First-principles data

We ran ωB97X-D3(BJ) on the gas-phase ligand-exchange reaction Mo(CH2CHCH2)4 + Zn(C2H5)2 → Mo(CH2CHCH2)3(C2H5) + Zn(CH2CHCH2)(C2H5) and found that its Mo-C distance (reacting bond in the first reactant) is 2.29 Å, its Mo-C Mayer bond order (reacting bond in the first reactant) is 1.93, its Hirshfeld charge on the Mo in the first reactant is 0.48 e, its Zn-C distance (reacting bond in the second reactant) is 1.96 Å, its Zn-C Mayer bond order (reacting bond in the second reactant) is 0.97 and its Hirshfeld charge on the Zn in the second reactant is 0.48 e.

We ran ωB97X-D3(BJ) on the gas-phase ligand exchange MoCp2Cl2 + Al(CH3)3 → Mo(CH3)Cp2Cl + Al(CH3)2Cl and found that its Mo-C distance (new bond in the first product) is 2.21 Å, its Mo-C Mayer bond order (new bond in the first product) is 0.98, its Hirshfeld charge on the Mo in the first product is 0.49 e, its Al-Cl distance (new bond in the second product) is 2.11 Å, its Al-Cl Mayer bond order (new bond in the second product) is 1.14 and its Hirshfeld charge on the Al in the second product is 0.58 e.

When the reactant complex of the gas-phase protolysis MoCp2Cl2 + HCOOH → Mo(HCOO)CpCl2 + CpH (multiplicity: singlet) is calculated with ωB97X-D3(BJ), the Mo-C distance (bond that the reaction breaks) is 2.23 Å, the Mo-C Mayer bond order (bond that the reaction breaks) is 2.54, the H-O distance (bond that the reaction breaks) is 1.00 Å, the H-O Mayer bond order (bond that the reaction breaks) is 0.86, the Mo-O distance (bond that the reaction forms) is 4.04 Å and the Mo-O Mayer bond order (bond that the reaction forms) is 0.00.

When the product complex of the gas-phase silylation MoHCp(CO)3 + SiH4 → MoH(SiH3)(CO)3 + CpH (multiplicity: singlet) is calculated with ωB97X-D3(BJ), the Mo-C distance (bond that the reaction breaks) is 2.24 Å, the Mo-C Mayer bond order (bond that the reaction breaks) is 2.17, the H-Si distance (bond that the reaction breaks) is 5.26 Å, the H-Si Mayer bond order (bond that the reaction breaks) is 0.00, the Mo-Si distance (bond that the reaction forms) is 2.56 Å and the Mo-Si Mayer bond order (bond that the reaction forms) is 0.77.